Computed values

Formula, Symmetry, Functional, Result
Sr2CaRh4Sn3, No. 115, DFT (r2SCAN), Rh–Sn nearest-neighbor distance 2.63 Å; Ca–Rh nearest-neighbor distance 2.77 Å; Sr–Sn nearest-neighbor distance 3.44 Å
GaSiAsSe, P3m1, r²SCAN+rVV10, mean net atomic charge of Ga from Bader analysis 0.78 e; mean net atomic charge of Si from Bader analysis 0.77 e; mean net atomic charge of As from Bader analysis -0.81 e; mean net atomic charge of Se from Bader analysis -0.73 e
Ta4Ge2C, No. 55, DFT (r2SCAN), imaginary part of the interband dielectric function at 3 eV 17; imaginary part of the interband dielectric function at 5 eV 12
CoRuGaAl, F-43m, DFT (r2SCAN), mean net atomic charge of Co from Bader analysis -0.64 e; mean net atomic charge of Ru from Bader analysis -1.77 e; mean net atomic charge of Ga from Bader analysis 0.40 e; mean net atomic charge of Al from Bader analysis 2.01 e